First-principles data

isolated slab with 6 metal-atom layers built from bulk P21/c ZrO2 in the (100) orientation, bare surfaces | one-shot HSE06 on r2SCAN+rVV10 orbitals and geometries (remark: not checked against measurements; the k-mesh can miss a band edge) | VBM depth below the mean vacuum level of the two faces: 8.26 eV | EA (average of both surfaces): 3.16 eV | calculated band gap (counting any surface states): 5.10 eV
a free-standing (101) film of 6 cation layers cut from polar orthorhombic (Pca21) HfO2, polar axis c, bare | r2SCAN+rVV10 (remark: the same calculation in HSE06 missed its lab check; it may have no barrier to the lower form; only metastable; the k-mesh can miss a band edge) | IP (bulk VBM, P⁺ surface): 5.69 eV | ionisation potential from the bulk valence band maximum at the negatively polarised face: 7.78 eV
isolated slab with 8 metal-atom layers built from bulk P21/c Hf0.5Zr0.5O2 in the (100) orientation, alternating Hf and Zr planes, bare surfaces | one-shot HSE06 on r2SCAN+rVV10 orbitals and geometries (remark: this method missed its lab check; the k-mesh can miss a band edge) | ionisation energy from the bulk band edge (mean of both faces): 8.55 eV
a free-standing (210) film of 5 cation layers cut from rock salt (Fm-3m) MgO, bare | HSE06 on r2SCAN+rVV10 geometries (remark: not checked against measurements; the k-mesh can miss a band edge) | VBM depth below the mean vacuum level of the two faces: 6.14 eV | EA (average of both surfaces): 1.99 eV | calculated band gap (counting any surface states): 4.15 eV